{"formula": "Ta3NbAs3P", "sg": "C2", "case": "+1.6% biaxial strain in the (001) plane", "xc": "PET-MAD-S 1.6+D3(BJ) (machine-learned potential)", "energy relative to the unstrained cell [meV/atom]": 9.869, "mean in-plane stress, positive in tension [GPa]": 5.751}
{"formula": "α-Al2O3", "sg": "R-3c", "case": "-2.4% biaxial strain in the (0001) plane", "xc": "MACE-MPA-0 (machine-learned potential)", "energy relative to the unstrained cell [meV/atom]": 18.12, "mean in-plane stress, positive in tension [GPa]": -14.44}
{"formula": "TiNbSi₄", "sg": "F222", "case": "+0.8% uniaxial strain along [100]", "xc": "SevenNet-l3i5 (machine-learned potential)", "energy relative to the unstrained cell [meV/atom]": 0.528, "uniaxial stress, positive in tension [GPa]": 1.456}
{"formula": "GeSi3O8", "sg": "P2/m", "case": "+3% uniaxial strain along [100]", "xc": "PBEsol", "energy relative to the unstrained cell [meV/atom]": 6.016, "uniaxial stress, positive in tension [GPa]": 8.177}